First-principles data

## amorphous In-Zn-O with In:Zn = 1:5, In atom (bonded to 5 O; to 4 O without the defect; 2.91 Å from the defect) at interstitial H (charge -1; as a hydroxyl; nearest metals Zn at 2.4 Å, Zn at 2.4 Å, In at 2.6 Å, Zn at 2.7 Å and In at 2.9 Å)
HSE06 on r2SCAN geometries results
remark: such values missed their lab check, which had only other elements; a learned potential made the glass; it may ionize in a larger cell; metals trap two of the electrons, and in HSE06 such forms are almost never as stable as charge +1; the sign means little, as η is near 1
¹¹⁵In nuclear quadrupole coupling constant (C_Q): 259 MHz

## a-In–Ga–Zn–O with cation ratio In:Ga:Zn = 2:3:1, In atom (bonded to 4 O; to 5 O without the defect; 2.25 Å from the defect) at an O vacancy (charge +2; the missing O was bonded to 4 In; nearest metals In at 2.0 Å, In at 2.3 Å, In at 2.3 Å, In at 2.4 Å and Ga at 3.8 Å)
r2SCAN meta-GGA results
remark: such values missed their lab check, which had only other elements; a learned potential made the glass; includes a lasting rearrangement of the glass
¹¹⁵In nuclear quadrupole coupling constant (C_Q): -263 MHz
asymmetry parameter of the nuclear quadrupole interaction: 0.81

## amorphous In-Ga-Zn oxide (In:Ga:Zn = 1:1:2), In atom (bonded to 5 O; 2.69 Å from the defect) at interstitial H (charge +1; as a hydroxyl; nearest metals Ga at 2.5 Å, In at 2.6 Å, In at 2.7 Å, Ga at 2.9 Å and Zn at 3.0 Å)
HSE06 on r2SCAN geometries results
remark: such values missed their lab check, which had only other elements; a learned potential made the glass
¹¹⁵In nuclear quadrupole coupling constant (C_Q): -257 MHz

## amorphous In-Ga-Zn oxide (In:Ga:Zn = 3:1:1), In atom (neighbours O at 2.11, 2.15, 2.18, 2.21 and 2.36 Å; H at 1.84 Å; nearest metal Ga at 3.14 Å; 1.84 Å from the defect) at an O vacancy with one H 3.6 Å away (charge -1; as H on metal; the missing O was bonded to 3 In; the metals nearest to the vacant site are Ga at 1.7 Å, In at 1.7 Å, In at 2.3 Å, In at 3.1 Å and In at 3.1 Å)
LAK on r2SCAN geometries results
remark: such values missed their lab check, which had only other elements; a learned potential made the glass; it may ionize in a larger cell; metals trap two of the electrons, and in HSE06 such forms are almost never as stable as charge +1
¹¹⁵In nuclear quadrupole coupling constant (C_Q): 262 MHz
asymmetry parameter of the nuclear quadrupole interaction: 0.84